Calculated properties

P63/mmc Sr(0001) on Fm-3m K2SiF6(111); r²SCAN+rVV10 (remark: this method failed a lab check: work of separation); work per unit area to separate the interface into two free surfaces: 0.114 J m-2
ScZr2In in I4/mmm; r2SCAN meta-GGA; W$_{adh}$ with Al(001) (DFT, r²SCAN): 3.23 J m-2; wetting ratio with the aluminum (001) surface calculated using the r²SCAN meta-GGA: 1.507
Fm-3m Pd(111) on R-3c InBO3(10-11); r²SCAN+rVV10 with HSE06 band edges (remark: this method failed a lab check: a barrier's change between two metals on one substrate); Schottky barrier to the conduction band: 1.93 eV; Schottky barrier to the valence band: 2.83 eV
film of cubic YbHg (100) on tetragonal copper zinc germanium sulfide (001); r²SCAN+rVV10 with HSE06 band edges (remark: this method failed a lab check: a barrier's change between two metals on one substrate); Schottky barrier to the conduction band: 0.0999 eV; Schottky barrier to the valence band: 1.56 eV
tungsten diselenide/tin selenide bilayer; r²SCAN+rVV10 with HSE06 band edges; E$_{c}$(top layer) - E$_{c}$(bottom layer): -0.346 eV
Ti$_{3}$Pt/zirconia stack; r2SCAN meta-GGA (remark: a learned potential made the glass); work function of the metal surface exposed by separating the interface: 3.60 eV; unrelaxed work of adhesion: 3.93 J m-2
film of fcc palladium (100) on tetragonal BaHfN$_{2}$ (001); r²SCAN+rVV10 with HSE06 band edges (remark: this method failed a lab check: a barrier's change between two metals on one substrate); Schottky barrier to the conduction band: 1.12 eV; Schottky barrier to the valence band: 1.02 eV
Pnnm Pd2B(010) on Fm-3m Cu(100); r²SCAN+rVV10; work per unit area to separate the interface into two free surfaces: 2.63 J m-2; minimum interfacial distance: 2.17 Å; work function difference (film minus the substrate): 0.0726 eV
film of fcc silver (100) on rhombohedral strontium cyanamide (01$\bar{1}$2), lattice match 2; r²SCAN+rVV10 with HSE06 band edges (remark: this method failed a lab check: a barrier's change between two metals on one substrate); Schottky barrier to the conduction band: 2.26 eV; Schottky barrier to the valence band: 2.15 eV
Sc$_{4}$SiTe$_{3}$ in P2/c, No. 13; r²SCAN+rVV10; cell volume per atom: 24.1 Å3/atom
rhombohedral cadmium cyanamide (01$\bar{1}$2)/cubic barium fluoride (110) stack; r²SCAN+rVV10; work per unit area to separate the interface into two free surfaces: 0.423 J m-2; minimum interfacial distance: 2.25 Å; interface dipole (ID): 1.06 eV
orthorhombic rhodium(III) sulfide (001)/tetragonal manganese(II) fluoride (100) stack; r²SCAN+rVV10; work per unit area to separate the interface into two free surfaces: 0.824 J m-2; minimum interfacial distance: 2.26 Å; interface dipole (ID): 0.292 eV
AlAs$_{0.5625}$Sb$_{0.4375}$/In$_{0.25}$Al$_{0.75}$As, strained to InP (001); HSE06 + SOC; E$_{c}$(second layer) - E$_{c}$(first layer): -0.0665 eV; E$_{v}$(first layer) - E$_{v}$(second layer): 0.267 eV; calculated band gap E$_{g}$ of the first layer: 1.55 eV; calculated band gap E$_{g}$ of the second layer: 1.75 eV
rhombohedral nickel bromide (0001)/cubic silicon (110) stack; r²SCAN+rVV10; work per unit area to separate the interface into two free surfaces: 0.208 J m-2; minimum interfacial distance: 3.56 Å; interface dipole (ID): -0.0285 eV
Pm-3m PrMg(111) on P-3m1 SrMg2Bi2(0001); r²SCAN+rVV10 (remark: this method failed a lab check: work of separation); work per unit area to separate the interface into two free surfaces: 1.54 J m-2
orthorhombic yttrium orthoaluminate (001)/β-NaN$_{3}$ (01$\bar{1}$2) stack; r²SCAN+rVV10; work per unit area to separate the interface into two free surfaces: 0.938 J m-2; minimum interfacial distance: 2.22 Å; interface dipole (ID): 1.03 eV